GGA-PBEsol run on Nb10Si7 (space group P-31m, No. 162) finished: C33 = 368.9 GPa, C44 = 101.0 GPa, Poisson's ratio (Voigt–Reuss–Hill average) = 0.256, longitudinal wave velocity of the polycrystalline aggregate = 7.146 km s⁻¹, shear sound speed (polycrystalline) = 4.092 km s⁻¹, elastic Debye temperature θ_D = 540.5 K
r²SCAN run on Ag8Ge (space group I4/mmm, No. 139), at the lattice parameters of Pd8Ge finished: C33 = 256.6 GPa, C44 = 79.61 GPa, Poisson's ratio (Voigt–Reuss–Hill average) = 0.398, longitudinal wave velocity of the polycrystalline aggregate = 4.979 km s⁻¹, shear sound speed (polycrystalline) = 2.051 km s⁻¹, elastic Debye temperature θ_D = 281.4 K
GGA-PBEsol run on Cr4Al (space group I4/m) finished: C33 = 423.2 GPa, C44 = 124.5 GPa, Poisson's ratio (Voigt–Reuss–Hill average) = 0.271, longitudinal wave velocity of the polycrystalline aggregate = 7.785 km s⁻¹, shear sound speed (polycrystalline) = 4.361 km s⁻¹, elastic Debye temperature θ_D = 637.4 K
HISS run on CSc6 (space group P-31m, No. 162) finished: C33 = 152.7 GPa, C44 = 8.76 GPa, Poisson's ratio (Voigt–Reuss–Hill average) = 0.338, longitudinal wave velocity of the polycrystalline aggregate = 5.442 km s⁻¹, shear sound speed (polycrystalline) = 2.695 km s⁻¹, elastic Debye temperature θ_D = 318.6 K
HSE run on BaO2Pb (space group P4/mmm, No. 123), at the lattice parameters of BaCaO2 finished: C33 = 218.8 GPa, C44 = 34.84 GPa, Poisson's ratio (Voigt–Reuss–Hill average) = 0.330, longitudinal wave velocity of the polycrystalline aggregate = 4.548 km s⁻¹, shear sound speed (polycrystalline) = 2.292 km s⁻¹, elastic Debye temperature θ_D = 292.2 K
GGA-PBEsol run on AgBa5Zn4 (space group P4/mmm, No. 123) finished: C33 = 38.52 GPa, C44 = 18.61 GPa, Poisson's ratio (Voigt–Reuss–Hill average) = 0.252, longitudinal wave velocity of the polycrystalline aggregate = 2.857 km s⁻¹, shear sound speed (polycrystalline) = 1.645 km s⁻¹, elastic Debye temperature θ_D = 171.8 K
GGA-PBEsol run on Ag2CuSc3 (space group P-3m1, No. 164) finished: C33 = 159.2 GPa, C44 = 31.77 GPa, Poisson's ratio (Voigt–Reuss–Hill average) = 0.336, longitudinal wave velocity of the polycrystalline aggregate = 4.754 km s⁻¹, shear sound speed (polycrystalline) = 2.362 km s⁻¹, elastic Debye temperature θ_D = 298.6 K
GGA-PBEsol run on Co4In3Zn (space group P4/mmm, No. 123) finished: C33 = 214.1 GPa, C44 = 99.58 GPa, Poisson's ratio (Voigt–Reuss–Hill average) = 0.313, longitudinal wave velocity of the polycrystalline aggregate = 5.092 km s⁻¹, shear sound speed (polycrystalline) = 2.659 km s⁻¹, elastic Debye temperature θ_D = 370.2 K
GGA-PBEsol run on AlH6KOs (space group P312, No. 149) finished: C33 = 62.27 GPa, C44 = 7.28 GPa, Poisson's ratio (Voigt–Reuss–Hill average) = 0.317
r²SCAN run on Ir4Cu3Al (space group I4/mmm) finished: C33 = 306.4 GPa, C44 = 153.5 GPa, Poisson's ratio (Voigt–Reuss–Hill average) = 0.342, longitudinal wave velocity of the polycrystalline aggregate = 4.905 km s⁻¹, shear sound speed (polycrystalline) = 2.402 km s⁻¹, elastic Debye temperature θ_D = 341.3 K
r²SCAN run on O6SrTa2 (space group P4/mmm, No. 123) finished: C33 = 435.4 GPa, C44 = 59.89 GPa, Poisson's ratio (Voigt–Reuss–Hill average) = 0.299, longitudinal wave velocity of the polycrystalline aggregate = 6.940 km s⁻¹, shear sound speed (polycrystalline) = 3.714 km s⁻¹, elastic Debye temperature θ_D = 515.4 K
GGA-PBEsol run on BaCu2F2S2Sr (space group P4mm, No. 99) finished: C33 = 103.1 GPa, C44 = 40.82 GPa, Poisson's ratio (Voigt–Reuss–Hill average) = 0.293, longitudinal wave velocity of the polycrystalline aggregate = 4.666 km s⁻¹, shear sound speed (polycrystalline) = 2.522 km s⁻¹, elastic Debye temperature θ_D = 324.2 K
r²SCAN run on Ca2YSe3 (space group P-3m1) finished: C33 = 102.9 GPa, C44 = 51.48 GPa, Poisson's ratio (Voigt–Reuss–Hill average) = 0.228, longitudinal wave velocity of the polycrystalline aggregate = 5.085 km s⁻¹, shear sound speed (polycrystalline) = 3.017 km s⁻¹, elastic Debye temperature θ_D = 339.6 K
GGA-PBEsol run on AgCo2Ti2 (space group P4/mbm, No. 127) finished: C33 = 305.1 GPa, C44 = 63.89 GPa, Poisson's ratio (Voigt–Reuss–Hill average) = 0.314, longitudinal wave velocity of the polycrystalline aggregate = 5.842 km s⁻¹, shear sound speed (polycrystalline) = 3.040 km s⁻¹, elastic Debye temperature θ_D = 425.5 K
GGA-PBEsol run on AcLi2NaP2 (space group P-3m1, No. 164) finished: C33 = 95.49 GPa, C44 = 46.61 GPa, Poisson's ratio (Voigt–Reuss–Hill average) = 0.184, longitudinal wave velocity of the polycrystalline aggregate = 4.895 km s⁻¹, shear sound speed (polycrystalline) = 3.044 km s⁻¹, elastic Debye temperature θ_D = 369.5 K
r²SCAN run on C3MoTa3W2 (space group P3m1, No. 156) finished: C33 = 535.5 GPa, C44 = 153.6 GPa, Poisson's ratio (Voigt–Reuss–Hill average) = 0.267, longitudinal wave velocity of the polycrystalline aggregate = 5.893 km s⁻¹, shear sound speed (polycrystalline) = 3.323 km s⁻¹, elastic Debye temperature θ_D = 466.8 K
GGA-PBEsol run on NiPd2Si4 (space group C2/m, No. 12) (remark: doubtful: it relaxed to a cell whose proportions differ from the given one's by over 8%) finished: C33 = 288.0 GPa, C44 = 58.23 GPa, Poisson's ratio (Voigt–Reuss–Hill average) = 0.371, longitudinal wave velocity of the polycrystalline aggregate = 5.901 km s⁻¹, shear sound speed (polycrystalline) = 2.671 km s⁻¹, elastic Debye temperature θ_D = 366.8 K
GGA-PBEsol run on BeCd6Te7 (space group R3, No. 146), at the lattice parameters of BeHg6Te7 finished: C33 = 71.99 GPa, C44 = 14.80 GPa, Poisson's ratio (Voigt–Reuss–Hill average) = 0.319, longitudinal wave velocity of the polycrystalline aggregate = 3.311 km s⁻¹, shear sound speed (polycrystalline) = 1.709 km s⁻¹, elastic Debye temperature θ_D = 178.8 K
GGA-PBEsol run on In3GaP4 (space group I-42m) finished: C33 = 102.2 GPa, C44 = 47.89 GPa, Poisson's ratio (Voigt–Reuss–Hill average) = 0.280, Vickers hardness H_V from an empirical formula = 5.481 GPa, longitudinal wave velocity of the polycrystalline aggregate = 5.051 km s⁻¹, shear sound speed (polycrystalline) = 2.790 km s⁻¹
r²SCAN+D3(BJ) run on C6H18B3Cl6N3Si3 (space group R3c) finished: C33 = 13.83 GPa, C44 = 3.99 GPa, Poisson's ratio (Voigt–Reuss–Hill average) = 0.278
r²SCAN run on ZnCN2 (space group P63/mmc) finished: C33 = 424.9 GPa, C44 = 7.50 GPa, Poisson's ratio (Voigt–Reuss–Hill average) = 0.388
GGA-PBEsol run on CdN2W (space group P63/mmc, No. 194) finished: C33 = 283.7 GPa, C44 = 26.82 GPa, Poisson's ratio (Voigt–Reuss–Hill average) = 0.338, longitudinal wave velocity of the polycrystalline aggregate = 5.085 km s⁻¹, shear sound speed (polycrystalline) = 2.518 km s⁻¹, elastic Debye temperature θ_D = 375.5 K
GGA-PBEsol run on Se4Ta5 (space group I4/m, No. 87) finished: C33 = 251.8 GPa, C44 = 84.36 GPa, Poisson's ratio (Voigt–Reuss–Hill average) = 0.313, longitudinal wave velocity of the polycrystalline aggregate = 4.287 km s⁻¹, shear sound speed (polycrystalline) = 2.237 km s⁻¹, elastic Debye temperature θ_D = 283.8 K
GGA-PBEsol run on InNScY2 (space group P4/mmm, No. 123) finished: C33 = 192.7 GPa, C44 = 78.58 GPa, Poisson's ratio (Voigt–Reuss–Hill average) = 0.204, longitudinal wave velocity of the polycrystalline aggregate = 5.846 km s⁻¹, shear sound speed (polycrystalline) = 3.565 km s⁻¹, elastic Debye temperature θ_D = 430.7 K
HSE run on GaN5Sc2Y2 (space group R-3m, No. 166), at the lattice parameters of Sc2In2GaN5 finished: C33 = 473.5 GPa, C44 = 148.9 GPa, Poisson's ratio (Voigt–Reuss–Hill average) = 0.268, longitudinal wave velocity of the polycrystalline aggregate = 8.661 km s⁻¹, shear sound speed (polycrystalline) = 4.878 km s⁻¹, elastic Debye temperature θ_D = 718.7 K
r²SCAN run on Al2B2Os (space group P4/mbm, No. 127) finished: C33 = 427.8 GPa, C44 = 75.47 GPa, Poisson's ratio (Voigt–Reuss–Hill average) = 0.265, longitudinal wave velocity of the polycrystalline aggregate = 7.006 km s⁻¹, shear sound speed (polycrystalline) = 3.962 km s⁻¹, elastic Debye temperature θ_D = 601.2 K
GGA-PBEsol run on Al5CuNbRu5 (space group I-4m2, No. 119) finished: C33 = 331.2 GPa, C44 = 111.8 GPa, Poisson's ratio (Voigt–Reuss–Hill average) = 0.283, longitudinal wave velocity of the polycrystalline aggregate = 6.584 km s⁻¹, shear sound speed (polycrystalline) = 3.621 km s⁻¹, elastic Debye temperature θ_D = 504.2 K
GGA-PBEsol run on CrN2 (space group P63/mmc, No. 194) finished: C33 = 1212 GPa, C44 = 265.6 GPa, Poisson's ratio (Voigt–Reuss–Hill average) = 0.210, longitudinal wave velocity of the polycrystalline aggregate = 10.93 km s⁻¹, shear sound speed (polycrystalline) = 6.618 km s⁻¹, elastic Debye temperature θ_D = 1105 K
r²SCAN run on SSb4Sc5 (space group I4/mmm, No. 139) finished: C33 = 170.6 GPa, C44 = 33.48 GPa, Poisson's ratio (Voigt–Reuss–Hill average) = 0.246, longitudinal wave velocity of the polycrystalline aggregate = 5.090 km s⁻¹, shear sound speed (polycrystalline) = 2.954 km s⁻¹, elastic Debye temperature θ_D = 338.4 K
GGA-PBEsol run on AlCu8 (space group I4/mmm, No. 139) finished: C33 = 197.0 GPa, C44 = 92.11 GPa, Poisson's ratio (Voigt–Reuss–Hill average) = 0.343, longitudinal wave velocity of the polycrystalline aggregate = 5.268 km s⁻¹, shear sound speed (polycrystalline) = 2.575 km s⁻¹, elastic Debye temperature θ_D = 380.2 K
GGA-PBEsol run on LaO6Sr2Ta (space group R-3, No. 148) finished: C33 = 184.3 GPa, C44 = 38.62 GPa, Poisson's ratio (Voigt–Reuss–Hill average) = 0.335, longitudinal wave velocity of the polycrystalline aggregate = 5.425 km s⁻¹, shear sound speed (polycrystalline) = 2.705 km s⁻¹, elastic Debye temperature θ_D = 366.1 K
DFT-LDA run on BaHgP (space group P63/mmc) finished: C33 = 80.11 GPa, C44 = 37.60 GPa, Poisson's ratio (Voigt–Reuss–Hill average) = 0.334, longitudinal wave velocity of the polycrystalline aggregate = 3.440 km s⁻¹, shear sound speed (polycrystalline) = 1.718 km s⁻¹, elastic Debye temperature θ_D = 194.7 K